Calculated properties

ScTbLa2O6 [P21/m], non-spin-polarized | r2SCAN+U | V/N 14.4 Å³/atom
VCrTe4 [P21/c] | r2SCAN+rVV10 | density 6.69 g cm⁻³ | E_hull (compound itself excluded from the hull) 18 meV/atom | cohesive energy per atom 3.56 eV per atom | total density of states (TDOS) at E_F 0.17 per eV per atom